r²SCAN predicts that the (10$\bar{1}$0) face of BaGa$_{2}$Rh$_{3}$ (No. 191) has a work function φ of 2.41 eV.